Computed values

ordered Hf0.5Zr0.5O2 (Pc, No. 7), Si dopant on a Hf site complexed with a Ta dopant on a Hf site, polar orthorhombic phase, Hf and Zr in alternate (001) planes, charge +1, atom: Ta with 7 O at 1.91 to 2.29 Å, part of the defect / HSE06 ΔSCF on r²SCAN geometries (remark: such values missed their lab check, which had only other elements; the frozen core may make Ta's shifts 10 to 20% too large) / core-level Ta 4f binding-energy shift (relative to Ta on Hf's site at charge +1) -0.35 eV